First-principles data

Calculations on trigonal Mo₂C (space group P3̄m1) with PET-MAD-S 1.6 (machine-learned potential) yield a mean atomic volume of 12.6 A^3/atom.
Calculations on rhombohedral MoPd₄ (space group R3̄m) (biaxially strained by +0.75% in the (0001) plane) with HSE06 yield a mean atomic volume of 15.1 A^3/atom.
Calculations on trigonal In₂AlP₂As (space group P3̄m1) with r2SCAN yield a theoretical band gap E_g of 0.00 eV.
With HSE03+SOC, we obtain for cubic Ra₂YMoO₆ (space group Fm3̄m) (+1.5% (001) biaxial strain, out-of-plane dimension fixed) a theoretical band gap E_g of 0.00 eV.
Calculations on trigonal BaBiSbO₆ (space group P312) with AM05 yield a mean electronic dielectric constant ε_∞ of 3.841, a mean long-wavelength refractive index of 1.960 and an extraordinary minus ordinary refractive index of -0.247.
Calculations on KIn2ClBr2 (space group I4/mmm) with HSE06 yield a bulk modulus K of 16 GPa.
With r²SCAN+D3(BJ)-ATM, we obtain for orthorhombic Mg₂SO (space group Cmmm) (shear strain of +5.4% between the [010] and [100] directions) (remark: without LO-TO splitting) a highest phonon wavenumber at q = 0 (without LO–TO splitting) of 555 cm^-1.
Calculations on monoclinic Cs₃KRb₂Au₃I₃ (space group Cm) with PET-MAD-S 1.6 (machine-learned potential) yield a mean atomic volume of 48.0 A^3/atom.